DFT results

r²SCAN+rVV10 gives the (01$\bar{1}$2) surface plane of trigonal NdPa$_2$O$_6$ (neodymium protactinium oxide) (P$\bar{3}$m1, trigonal) a vacuum work function of 2.52 eV.
r²SCAN gives the chalcopyrite AuInS$_2$(100) surface (remark: perhaps lowered by a distortion) a surface energy of 0.14 J m-2.
G₀W₀@r²SCAN predicts that rhombohedral LiTiS$_2$ (lithium titanium sulfide) (R3m, rhombohedral) (start: r²SCAN) has a Fermi-level renormalisation factor Z from single-shot GW on r²SCAN of 0.59, a G0W0 band narrowing at the Fermi level (r2SCAN starting point) of 7 % and an occupied quasiparticle bandwidth from one-shot GW on r2SCAN of 7.33 eV.
r²SCAN gives Hg2BeTe3 (Cmc21) (carriers: electrons, level: amset, length: 16, thickness: 5, oxide: 1, gates: 2, supply: 0.7, off: -8) a subthreshold swing (SS) of the n-channel transistor of 68 mV per decade, a NMOS DIBL of 53 mV/V, an electron drift mobility along the source–drain axis of 834 cm² V⁻¹ s⁻¹ and a Fröhlich scattering rate of electrons in the channel of 27.0 per ps.
r²SCAN predicts that monoclinic Co$_4$MnS$_8$ (cobalt manganese sulfide) (C2/m, monoclinic) has a bulk modulus K of 71 GPa.
HSE06 gives cubic V$_2$Si$_2$O$_7$ (Fd$\bar{3}$m, cubic) (remark: the magnetic order is undecided) a highest magnetic moment on any atom of 1.57 μ_B, a volume magnetization μ$_{0M}$ of 0.50 T and an energetic preference for ferromagnetism over the lowest-lying alternative ordering of 0.0 meV per magnetic atom.
HSE06 predicts that SrLaFeO4 (I4mm) has a calculated smallest direct gap of 3.62 eV, a theoretical density of 6.10 g/cm³ and an E$_{compound}$ − E$_{competing}$ phases of 15 meV/atom.
perturbation theory (r²SCAN) predicts that orthorhombic Mg$_2$CdS$_3$ (magnesium cadmium sulfide) (Cmc2$_1$, orthorhombic) (temperature: 600, bands: hse06, carriers: electrons, doping: 19) has a high-frequency dielectric constant used as input to AMSET of 4.2.